Calculated properties

Task: estimate the PET-OMAD-S (machine-learned potential) result for PdPtGe [P6₃mc, hexagonal].
Answer: cell volume per atom 15.5 Å^3/atom

Q: What does PET-OMat-S (machine-learned potential) give for Zn₄InPbSi₂As₈ [Amm2, orthorhombic]?
A: The bulk modulus K is 57 GPa.

Q: What does r2SCAN+D3(BJ) give for a GaAl₄P₄As(100) slab [Imm2, orthorhombic] (d_slab = 5.8 Å) (remark: doubtful: it includes the strain energy of another functional's geometry)?
A: The surface energy per unit area is 1.18 J m-2.

Task: estimate the HSE06 result for a Zn₂VO₄(100) slab [C2/m, monoclinic] (d_slab = 15.2 Å) (remark: doubtful).
Answer: EA 3.92 eV

Task: estimate the HSEsol result for a KNaEuNbO₅(100) slab [P4/nmm, tetragonal] (d_slab = 5.6 Å) (remark: doubtful: it includes the strain energy of another functional's geometry).
Answer: surface energy per unit area 0.79 J m-2

Task: estimate the GGA-PBEsol result for a neutral As-on-Rh antisite (12-fold site) in SrRh6GeAs3 [P-6m2] (33-atom cell, from the pure elements).
Answer: formation enthalpy 2.12 eV

Q: What does r²SCAN give for ordered ZrTe₁.₅Se₀.₅ [Cm, monoclinic]?
A: The D(E) averaged from about 0.4 eV below to about 0.4 eV above EF is 0.263 states/eV per atom, the polycrystalline shear modulus in the Voigt-Reuss-Hill approximation is 29.48 GPa, the modulus of elasticity (Hill average) is 74.24 GPa, the ω_max(Γ) of the simulation cell is 215.1 1/cm, the energy of mixing ΔE_mix (reference states: ZrTe₂ and ZrSe₂, both in space group C2/m) is -8.439 meV per atom and the polycrystalline Poisson's ratio ν (Hill average) is 0.259.

Task: estimate the GGA-PBEsol result for the (110) surface of MgPt4Pd4 [I4/mmm] (11.8 Å film).
Answer: vacuum work function 5.51 eV

Task: estimate the r²SCAN result for an Y₅SbBi₄(100) slab [Immm, orthorhombic] (d_slab = 8.8 Å).
Answer: average nearest-neighbour interatomic distance 3.065 angstrom, extent of the slab's atomic coordinates along the surface normal 7.117 angstrom and min. internuclear distance 2.976 angstrom

Q: What does HSEsol give for Na₃Ag₂AuC₆ [C2/m, monoclinic]?
A: The longitudinal acoustic velocity (polycrystalline average) is 4.171 km/s, the isotropic aggregate VS is 2.281 km/s and the Debye temperature (elastic) is 288.0 K.

Task: estimate the r²SCAN result for the neutral point defect Fe_Mn in HfZrMnFe [F-43m, cubic] (calculated in a cell of 32 atoms).
Answer: D(E) averaged from about 0.4 eV below to about 0.4 eV above EF 0.755 states/eV per atom, near-EF spin polarization -23.35 %, net spin magnetisation per cell 3.684 μB and largest on-site spin moment 2.732 μB

Q: What does r²SCAN give for the neutral point defect Va_Mg in MgV₂O₆ [C2/m, monoclinic] (calculated in a cell of 54 atoms)?
A: The net spin magnetisation per cell is 2 μB and the largest on-site spin moment is 0.393 μB.

Task: estimate the GGA-PBEsol result for the point defect Bi_Se in CuGa₂AsSe₂ [I-4m2, tetragonal] (substituted fraction x = 1/10) (remark: doubtful: the moment doesn't fit the electron count, so bands are partly filled on this k-mesh).
Answer: calculated occupied-unoccupied gap 0.000 eV

Task: estimate the GGA-PBEsol result for a GaAl₂N₃(10-10) slab [P31m, trigonal] (d_slab = 14.1 Å).
Answer: surface energy per unit area 2.16 J m-2

Task: estimate the GGA-PBEsol result for a delafossite CuAlO₂(11-20) slab [R-3m, rhombohedral] (d_slab = 5.7 Å).
Answer: IP 4.74 eV

Task: estimate the PET-OMAD-S (machine-learned potential) result for Ta₃Mo₂Rh [Cmmm, orthorhombic] (remark: without LO-TO splitting).
Answer: highest phonon wavenumber at q = 0 (without LO–TO splitting) 239 1/cm

Task: estimate the PET-MAD-S 1.6 (machine-learned potential) result for Ga₄Al₂P₃Sb₃ [Cm, monoclinic].
Answer: bulk modulus K 62 GPa

Q: What does GGA-PBEsol give for a film, in (110) orientation, of MgAuIn (thickness ~9 Å, Cu replacing the outermost Au atoms)?
A: The vacuum work function is 3.97 eV.

Q: What does PET-OMat-S (machine-learned potential) give for TiCo₂Al [Imm2, orthorhombic]?
A: The wavenumber of the lowest-lying optical phonon at the Brillouin zone centre (negative if imaginary) is 157.9 1/cm.

Task: estimate the BEEF-vdW result for the neutral point defect Zr_V in Zr₂V₃W [R-3m, rhombohedral] (calculated in a cell of 24 atoms).
Answer: D(E) averaged from about 0.4 eV below to about 0.4 eV above EF 1.368 states/eV per atom

Task: estimate the HISS+SOC result for a Bi₂O₂Se(100) slab [C2/c, monoclinic] (d_slab = 12.4 Å).
Answer: EA 2.96 eV

Task: estimate the GGA-PBEsol result for a HgSe(100) slab [Pmn2₁, orthorhombic] (d_slab = 15.8 Å).
Answer: EA 4.83 eV

Task: estimate the r²SCAN result for the neutral point defect v_Rb in Rb₂KAt₃ [P-3m1, trigonal] (24-atom supercell, elemental reference states).
Answer: formation enthalpy 4.41 eV

Q: What does LDA give for ordered Ba₀.₅Sr₀.₅O [P4/mmm, tetragonal]?
A: The bulk modulus K is 93 GPa.